compound & case & theory & remark & result \\
\hline
gas-phase insertion reaction of GeH$_{2}$ with ZrCl$_{4}$ giving Zr(GeH$_{2}$Cl)Cl$_{3}$ & - & ωB97X-D3(BJ) & the bond is only partly broken in the product & Zr···Cl distance for the cleaved bond in the product 2.59 Å; Mayer bond index for the cleaved Zr-Cl bond in the product 0.53; length of the new zirconium–germanium bond in the reaction product 2.68 Å; BO_Mayer(Zr–Ge) of the new bond in the product 0.75; length of the new germanium–chlorine bond in the reaction product 2.33 Å; BO_Mayer(Ge–Cl) of the new bond in the product 0.67 \\
intermediate on the gas-phase ligand-exchange pathway ZrCl$_{4}$ + Al(N(CH$_{3}$)$_{2}$)3 -> Zr(N(CH$_{3}$)$_{2}$)Cl$_{3}$ + Al(N(CH$_{3}$)$_{2}$)2Cl & singlet state, old and new bonds both present & ωB97X-D3(BJ) & - & d(Zr–Cl) for the bond broken by the reaction 2.70 Å; Zr-Cl Mayer bond order (bond broken by the reaction) 0.43; d(Al–N) for the bond broken by the reaction 1.89 Å; Al-N Mayer bond order (bond broken by the reaction) 0.69; d(Zr–N) for the bond formed by the reaction 2.37 Å; Mayer bond order of the new Zr–N bond made by the reaction 0.47 \\